DFT results

## ruthenium aluminide (#221), Mg-on-Al substitution, chemical potentials bounded by the elemental phases or spontaneous vacancy formation, competing compounds not considered
RPBE on r2SCAN geometries results
remark: not checked against measurements
solution energy (Ru-rich, Mg from bulk Mg): 0.51 eV
solution energy (Al-rich, Mg from bulk Mg): 1.78 eV

## Al3Sc (Pm-3m), Pd on Sc's site, rich limits set by the pure elements or spontaneous vacancies, ignoring other compounds
DFT-r2SCAN results
remark: not checked against measurements
solution energy (Al-rich, Pd from bulk Pd): -0.64 eV
solution energy (Sc-rich, Pd from bulk Pd): 1.32 eV

## AuAl2 (Fm-3m), H trapped at a vacancy of Al, H next to 1 Au and 1 Al, including the vacancy's formation, H taken from H2 gas, removed Al referred to the pure element
r2SCAN+rVV10 on rescaled r2SCAN geometries results
remark: not checked against measurements
solution energy (without zero-point energy): 2.28 eV
solution energy (with zero-point energy from r2SCAN): 2.30 eV

## tantalum carbide (#225), Pt-on-C substitution, chemical potentials bounded by the elemental phases or spontaneous vacancy formation, competing compounds not considered
optB86b-vdW on r2SCAN geometries results
remark: not checked against measurements
solution energy (Ta-rich, Pt from bulk Pt): 3.48 eV
solution energy (C-rich, Pt from bulk Pt): 4.08 eV

## PSG with a cation fraction P/(P + Si) of 1/9 (model Si₃₂P₄O₇₄), one CH4 molecule, lowest-energy site in one cell, centered 2.77 Å from the nearest atom of the pristine glass, shortest contact H–O 2.48 Å
rev-vdW-DF2 on r2SCAN+rVV10 geometries results
remark: not checked against measurements; the glass is a bond-switching model
solution energy (from the free gas, negative if bound): 0.00 eV

## fluorosilicate glass (SiOF) with 7% F (modelled as Si36F8O68), one N2 molecule, at one cell's lowest site, centred 2.98 Å from the nearest atom of the undisturbed glass, closest contact N to F 3.07 Å
r2SCAN+rVV10 results
remark: not checked against measurements; the glass is a bond-switching model
solution energy (from the free gas, negative if bound): -0.27 eV
zero-point correction to the solution energy: 0.02 eV

## vanadium (#229), bound vacancy–oxygen pair, vacancy creation plus O insertion beside 5 V, H₂O dissociating to supply O and give off H₂
r2SCAN+rVV10 on rescaled r2SCAN geometries results
remark: not checked against measurements; run without spin, though r2SCAN would give the crystal moments
solution energy (without zero-point energy): -0.12 eV
solution energy (with zero-point energy from r2SCAN): -0.34 eV

## amorphous SiCN:H dielectric whose H atomic fraction is 39% (represented by Si₃₆N₂₂C₂₈H₅₄), one N2 molecule, lowest-energy site in one cell, centered 2.75 Å from the nearest atom of the pristine glass, shortest contact N–H 2.65 Å
rev-vdW-DF2 on r2SCAN+rVV10 geometries results
remark: not checked against measurements; the glass is a bond-switching model
solution energy (from the free gas, negative if bound): -0.24 eV

## ditantalum nitride (#162), Sn-on-Ta substitution
RPBE on r2SCAN geometries results
remark: not checked against measurements
solution energy (against bulk Sn and bulk Ta): 3.54 eV

## TiAl3 (I4/mmm), F trapped at a vacancy of Ti, F next to 3 Al, including the vacancy's formation, F taken from F2 gas, removed Ti referred to the pure element
r2SCAN+rVV10 on rescaled r2SCAN geometries results
remark: not checked against measurements
solution energy (without zero-point energy): -0.35 eV
solution energy (with zero-point energy from r2SCAN): -0.34 eV

## an extra Ir atom in amorphous HfSiO4, charge +1, Fermi level at mid-gap, mean over cells' lowest sites
PBEsol on r2SCAN geometries results
remark: not checked against measurements; a learned potential made the glass
solution energy (against bulk Ir): 3.61 eV
solution energy (against a free Ir atom): -4.76 eV

## tungsten disilicide (#139), Al-on-W substitution, chemical potentials bounded by the elemental phases or spontaneous vacancy formation, competing compounds not considered
RPBE on r2SCAN geometries results
remark: not checked against measurements; may not be converged with the cell's size
solution energy (W-rich, Al from bulk Al): 3.09 eV
solution energy (Si-rich, Al from bulk Al): 2.18 eV

## an extra Cs atom in organosilicate glass (SiCOH) with two methyl groups to three Si, charge +1, Fermi level at mid-gap, mean over cells' lowest sites
HSE06 on r2SCAN geometries results
remark: not checked against measurements; the glass is a bond-switching model
solution energy (against a free Cs atom): -2.81 eV

## V2AlC (P63/mmc), Co on C's site
RPBE on r2SCAN geometries results
remark: not checked against measurements
solution energy (against bulk Co and diamond): 4.25 eV

## amorphous SiO₂ with one added Ga atom, charge state +1, EF at midgap, averaged over the lowest-energy site of each cell
DD-PBE0 on r2SCAN geometries results
remark: not checked against measurements; a learned potential made the glass
solution energy (against a free Ga atom): -2.24 eV

## interstitial In in a-SiN:H with 20 at.% H, charge state q = 0, lowest-energy site per supercell, averaged over supercells
HSE06 on r2SCAN geometries results
remark: not checked against measurements; the glass is a bond-switching model; the guest binds to a flaw of the glass in some cells
solution energy (against a free In atom): -0.20 eV

## non-crystalline Ta₂O₅, one H2 molecule, lowest-energy site in one cell, centered 2.5 Å from the nearest atom of the pristine glass, shortest contact H–O 2.18 Å
rev-vdW-DF2 on r2SCAN+rVV10 geometries results
remark: not checked against measurements; a learned potential made the glass
solution energy (from the free gas, negative if bound): -0.03 eV

## Si₄₄N₆₂H₂₆ supercell representing amorphous SiN:H with 20 at% H, one CO2 molecule, lowest-energy site in one cell, centered 2.26 Å from the nearest atom of the pristine glass, shortest contact O–H 2.23 Å
rev-vdW-DF2 on r2SCAN+rVV10 geometries results
remark: not checked against measurements; the glass is a bond-switching model; for the intact gas, which may also react with the glass
solution energy (from the free gas, negative if bound): -0.58 eV

## an extra Ir atom in fluorosilicate glass (SiOF) with 7% F, charge +3, Fermi level at mid-gap, mean over cells' lowest sites
PBEsol on r2SCAN geometries results
remark: not checked against measurements; the glass is a bond-switching model
solution energy (against bulk Ir): 12.03 eV
solution energy (against a free Ir atom): 3.65 eV

## copper (#225), I interstitial, most stable site, I takes a site of Cu and pushes that atom out, I next to 13 Cu, host Cu displaced off the lattice sites, I taken from I2 gas
r2SCAN+rVV10 on rescaled r2SCAN geometries results
remark: not checked against measurements; the small cell strains the interstitial, raising its energy
solution energy (without zero-point energy): 6.34 eV
solution energy (with zero-point energy from r2SCAN): 6.35 eV

## amorphous SiO₂ (densified), one Ar atom, lowest-energy site in one cell, centered 2.77 Å from the nearest atom of the pristine glass, shortest contact Ar–O 2.89 Å
r2SCAN on r2SCAN+rVV10 geometries results
remark: not checked against measurements; the glass is a bond-switching model
solution energy (from the free gas, negative if bound): 0.29 eV

## an extra Sn atom in fluorosilicate glass (SiOF) with 7% F, charge +2, Fermi level at mid-gap, mean over cells' lowest sites
HSE06 on r2SCAN geometries results
remark: not checked against measurements; the glass is a bond-switching model
solution energy (against a free Sn atom): -0.38 eV

## Ge-atom interstitial in amorphous SiCN:H film material with hydrogen concentration of 39 at.%, charge state q = 0, lowest-energy site per supercell, averaged over supercells
r2SCAN+rVV10 on r2SCAN geometries results
remark: not checked against measurements; the glass is a bond-switching model
solution energy (against bulk Ge): 1.10 eV
solution energy (against a free Ge atom): -2.96 eV

## molybdenum monocarbide (#187), Co-on-Mo substitution, chemical potentials bounded by the elemental phases or spontaneous vacancy formation, competing compounds not considered
optB86b-vdW on r2SCAN geometries results
remark: not checked against measurements
solution energy (Mo-rich, Co from bulk Co): 2.37 eV
solution energy (C-rich, Co from bulk Co): 1.92 eV

## amorphous As₂Se₃ with one added Ag atom, charge state q = 0, lowest-energy site per supercell, averaged over supercells
HSE06 on r2SCAN geometries results
remark: not checked against measurements; a learned potential made the glass; charge or spin leaves the guest in some cells; the guest binds to a flaw of the glass in some cells
solution energy (against a free Ag atom): -2.10 eV

## extra Sb atom in porous organosilicate glass (SiCOH) with two methyl groups to three Si, charge state q = 0, lowest-energy site per supercell, averaged over supercells
PBEsol on r2SCAN geometries results
remark: not checked against measurements; the glass is a bond-switching model
solution energy (against bulk Sb): 2.30 eV
solution energy (against a free Sb atom): -0.80 eV

## Ta2C (P-3m1), Ni on Ta's site, rich limits set by the pure elements or spontaneous vacancies, ignoring other compounds
PBEsol on r2SCAN geometries results
remark: not checked against measurements
solution energy (Ta-rich, Ni from bulk Ni): 2.77 eV
solution energy (C-rich, Ni from bulk Ni): 1.77 eV

## Ru₂Al₃ intermetallic (#139), O interstitial, most favorable position, O surrounded by 3 Al and 1 Ru atoms, supplied by H₂O decomposition with H₂ evolution
DFT-r2SCAN results
remark: not checked against measurements
solution energy (without zero-point energy): 1.31 eV
solution energy (with zero-point energy): 1.10 eV

## amorphous Si₃N₄ with one added Ge atom, charge state +1, EF at midgap, averaged over the lowest-energy site of each cell
DD-PBE0 on r2SCAN geometries results
remark: not checked against measurements; a learned potential made the glass; the guest binds to a flaw of the glass in some cells; charge or spin leaves the guest in some cells
solution energy (against a free Ge atom): -1.21 eV

## TiSi (Pnma), F trapped at a vacancy of Si, F next to 3 Ti, including the vacancy's formation, F taken from HF with release of H2, removed Si referred to the pure element
DFT-r2SCAN results
remark: not checked against measurements
solution energy (without zero-point energy): 1.51 eV
solution energy (with zero-point energy): 1.45 eV

## aluminum (#225), H interstitial, most favorable position, H 4-fold coordinated by Al, with respect to H in gaseous H₂
DFT-r2SCAN results
solution energy (without zero-point energy): 0.84 eV
solution energy (with zero-point energy): 0.88 eV

## osmium (#194), substitutional Co dopant
optB86b-vdW on r2SCAN geometries results
remark: not checked against measurements
solution energy (against bulk Co): 0.44 eV